DFT results

1. tetragonal Ba1 Co1 P2 Rh1 [I-4m2, #119]: PET-OMat-S (machine-learned potential) lowest Γ-point phonon frequency excluding acoustic modes (imaginary reported as negative) 83.62 cm^-1
2. ZrCo3Al2 [P4/mmm]: DFT-HSE06 lowest Γ-point phonon frequency excluding acoustic modes (imaginary reported as negative) 118.3 cm^-1